DFT results

amorphous SiO2 with 4.1 OH/nm², gain peak (mostly the symmetric C-H stretch of CH3 bonded to C) in the infrared difference spectrum (after less before, reacting groups only, field normal to the surface, 20 cm-1 line width) of the step O-H* + SiMe3(NEt2) → O-SiMe2(NEt2)* + CH4, 1.5 nm² per periodic cell by r²SCAN+rVV10 (remark: not checked against measurements; one small patch, and a learned potential made the glass; the product may have lower forms) -> increase in IIR per cell, reported as one line of the same peak amplitude 12 km/mol
silicon (001) (clean, 2x1 reconstruction), gain peak (mostly the symmetric Ge-H stretch of GeH2 bonded to two Ge) in the infrared difference spectrum (after less before, reacting groups only, field normal to the surface, 20 cm-1 line width) of the step Ge2H6(g) → Ge2H5* + H* (at the two atoms of one dimer (bare Si and bare Ge)), 2.4 nm² per periodic cell by r²SCAN+rVV10 (remark: not checked against measurements; the product may have lower forms) -> increase in IIR per cell, reported as one line of the same peak amplitude 20 km/mol